{"formula": "pristine monoclinic HfO₂(1̄11)", "case": "etch step *OH + *OH → *O + H2O(g) (H2O forming from OH and a neighbouring OH; once the site has reacted with 2 HF), 1.31 nm^2 surface supercell", "xc": "rev-vdW-DF2//r²SCAN+rVV10", "remark": "not checked against measurements; the initial surface may have a lower form; the reference surface relaxed to a lower form", "ΔE_rxn (to adsorbed products) [eV]": 1.07}
{"formula": "reaction Ir(MeCp)(cod)* → Ir(MeCp)* + cod* on Ir(100)", "case": "cod: 1,5-cyclooctadiene", "xc": "optB88-vdW//rev-vdW-DF2", "remark": "this method puts whole depositions too far uphill", "reaction energy for separately adsorbed reactants and products [eV]": -3.47}
{"formula": "hydrogen-terminated silicon (110) with one Si-H bond per top-layer atom", "case": "etch step (*Si)(*SiH)2Si• + ClF3(g) → (*Si)(*SiH)2SiF + ClF2(g) (the dangling bond taking F from ClF3), supercell cross-section 1.25 nm²", "xc": "rev-vdW-DF2//r²SCAN+rVV10", "remark": "not checked against measurements; a structure isn't fully relaxed; other bonds change too", "E_rxn (non-interacting products minus non-interacting reactants) [eV]": -3.60, "E_des of the gaseous product [eV]": 2.28}
{"formula": "the reaction MoCl5* → MoCl4* + Cl* on Si-terminated tetragonal MoSi2(112) precovered with 19.4 Mo per nm²", "case": "1.24 nm² cell", "xc": "RPBE//rev-vdW-DF2", "remark": "this method puts whole depositions too far uphill; the surface itself rearranges; the layer rearranges into a lower form than its reference; an adsorbed state may be short-lived; it may split as it lands", "reaction energy for separately adsorbed reactants and products [eV]": -1.99}
{"formula": "β-Si₃N₄(0001) with respective NH₂ and NH surface densities of 6.0 and 6.0 nm⁻²", "case": "reaction N-SiH2(NHtBu)* + H → N-SiH2* + tBuNH2 (ligand's removal by a hydrogen atom; following N-H* + SiH2(NHtBu)2 → N-SiH2(NHtBu)* + tBuNH2; the grafted Si is bonded to one NH of the surface), slab area 1.50 nm² per cell", "xc": "HSE06-D3(BJ)//r²SCAN+rVV10", "remark": "not checked against measurements", "E_rxn (non-interacting reactants to non-interacting products) [eV]": -0.07}
{"formula": "the reaction SiH3CH3* → CH3* + SiH3* on Si-terminated Mo3Si(110) precovered with 8.9 Cl per nm²", "case": "1.35 nm² cell", "xc": "r²SCAN+rVV10//rev-vdW-DF2", "remark": "not checked against measurements; the layer rearranges into a higher form than its reference, and a lower one may exist", "reaction energy for separately adsorbed reactants and products [eV]": 1.64}
{"formula": "the reaction AlClI3* → AlI3* + Cl* on Al-terminated D023-ZrAl3(110)", "xc": "RPBE//rev-vdW-DF2", "remark": "this method puts whole depositions too far uphill", "reaction energy for separately adsorbed reactants and products [eV]": -0.93}
{"formula": "the reaction CHNC* → CH* + CN* on Sc/Si-terminated ScSi(010) (axes c < a < b)", "xc": "rev-vdW-DF2", "remark": "not checked against measurements", "reaction energy for separately adsorbed reactants and products [eV]": -1.04}
{"formula": "hydroxylated α-Al2O3(0001), with 15.3 bridging OH per nm²", "case": "reaction O-H* + Ti(C5Me5)(OMe)3 → O-Ti(C5Me5)(OMe)2* + MeOH (first ligand exchange), 1.37 nm² cell", "xc": "RPBE//r²SCAN+rVV10", "remark": "not checked against measurements; other bonds change too", "E_rxn (non-interacting reactants to non-interacting products) [eV]": 1.54, "reaction energy ΔEr before product desorption, referenced to the separated reactants [eV]": 1.42, "ΔE_des (gaseous product) [eV]": 0.12}
{"formula": "the reaction HCOOH* → HCOO* + H* on Rh(211) precovered with 1.7 hfac per nm²", "case": "1.78 nm² cell, hfac: hexafluoroacetylacetonate", "xc": "RPBE//rev-vdW-DF2", "remark": "not checked against measurements; the layer has a lower arrangement that the search missed; the search may have missed a lower arrangement of the layer", "reaction energy for separately adsorbed reactants and products [eV]": -0.76}
{"formula": "H-covered 3C-SiC(001)-2×1", "case": "reaction H* + H* → H2(g) (recombinative desorption) at the two atoms of one dimer (Si-H and Si-H), 1.52 nm² cell", "xc": "HSE06-D3(BJ)//r²SCAN+rVV10", "remark": "not checked against measurements; other bonds change too", "reaction energy to the separated products [eV]": 3.28, "reaction energy with products still adsorbed [eV]": 3.13, "energy required to desorb the gaseous product [eV]": 0.15}
{"formula": "step N₂O* → NO* + N* on COD-precovered Ru(0001) (1.3 COD/nm²)", "case": "1.59 nm² cell, cod: 1,5-cyclooctadiene", "xc": "rev-vdW-DF2", "remark": "not checked against measurements", "reaction energy for separately adsorbed reactants and products [eV]": -2.13}
{"formula": "the reaction SiBr3CH3* → SiBr3* + CH3* on Si-terminated TiSi(210) (axes b < c < a)", "xc": "optB88-vdW//rev-vdW-DF2", "remark": "not checked against measurements", "reaction energy for separately adsorbed reactants and products [eV]": -0.71}
{"formula": "surface step Ni(CH₂CHCH₂)(ads) → Ni(ads) + CH₂CHCH₂(ads) on NiAl(100) with Al termination", "xc": "r²SCAN+rVV10//rev-vdW-DF2", "remark": "this method puts whole depositions too far uphill", "reaction energy for separately adsorbed reactants and products [eV]": 0.27}
{"formula": "the reaction H2O* → OH* + H* on Al-terminated Ni2Al3(10-11)", "xc": "RPBE//rev-vdW-DF2", "remark": "not checked against measurements", "reaction energy for separately adsorbed reactants and products [eV]": -1.47}
{"formula": "a-SiO₂, surface OH number density = 4.1 per nm²", "case": "etch step (*O)2SiF2 + HF(g) + NH3(g) → (*O)SiF3 + *OH + NH3(g) (HF breaking the Si-O back bond, with NH3 as the proton's relay), one Si at the site coordinated before the step to F at 1.58 and 1.58 Å and O at 1.59 and 1.61 Å, 1.45 nm² simulation cell", "xc": "HSE06-D3(BJ)//r²SCAN+rVV10", "remark": "not checked against measurements; one patch of a glass that a learned potential made; one site of one small amorphous model; the product is barely a minimum; the reference surface relaxed to a lower form; the surface is metastable, as it has a lower form", "ΔE from separated reactants to adsorbed products, prior to desorption [eV]": -1.09}